Computed values

| Compound | Symmetry | System | Theory | Ionization potential [eV] |
|---|---|---|---|---|
| MgCdTe2 | C2/m | (010) surface, 4.2 Å film | r2SCAN | 5.18 |